Computed values

DFT (PBEsol) predicts that ZrAgInSn [Pmmm] has a bulk modulus of 100 GPa.
PET-OMat-S (machine-learned potential) predicts that CoAuNi [I4mm] has a bulk modulus of 166 GPa.
HSE06 hybrid DFT predicts that Ba$_{2}$MgAl$_{7}$ [P$\bar{4}$m2] has a bulk modulus of 51 GPa.
PET-OMat-S (machine-learned potential) predicts that Lu$_{2}$N [R$\bar{3}$m] has a bulk modulus of 82 GPa.
r2SCAN meta-GGA gives Ru4AlGa3 [Im-3m] a bulk modulus of 228 GPa.
DFT (PBEsol) predicts that TaNbC [Fmmm] has a bulk modulus of 277 GPa.
DFT (PBEsol) predicts that In$_{4}$Al$_{2}$AsP$_{5}$ [P3m1] has a bulk modulus of 70 GPa.
DFT (PBEsol) predicts that ordered Pt$_{4}$CuZn$_{0.5}$Hg$_{0.5}$ [I4/mmm] has a bulk modulus of 233 GPa.
DFT (PBEsol) predicts that Ti2MnVPt4 [Cmmm] (remark: doubtful) has a bulk modulus of 223 GPa.
PET-MAD-S 1.6 (machine-learned potential) predicts that Cs4Au2PAs [Amm2] has a bulk modulus of 18 GPa.
DFT (PBEsol) predicts that YSc$_{3}$In$_{4}$ [I4/mmm] has a bulk modulus of 70 GPa.
DFT-LDA predicts that ordered BeSn$_{0.5}$Ge$_{0.5}$PAs [C2] has a bulk modulus of 81 GPa.
r2SCAN meta-GGA gives SrCa$_{2}$S$_{3}$ [P$\bar{3}$m1] a bulk modulus of 58 GPa.
DFT (PBEsol) predicts that B$_{3}$PAsSb [P3m1] has a bulk modulus of 133 GPa.
SevenNet-l3i5 (machine-learned potential) gives LaPdMgGa2 [F222] (remark: doubtful: the cell is unstable against strain in DFT) a bulk modulus of 72 GPa.
HSE06+D3(BJ) gives ordered Al$_{2}$Se$_{0.5}$S$_{2.5}$ [Cm] a bulk modulus of 51 GPa.